PBE+D3(BJ) predicts that a 2D sheet of Hf<sub>3</sub>SSe<sub>7</sub>Ti in #8 (1 layer) (remark: doubtful) has a cleavage energy of 0.47 J/m2.
LDA predicts that a 2D sheet of ClInS<sub>4</sub>Sb<sub>2</sub> in #12 (2 layers) has an ionization energy of 6.12 eV.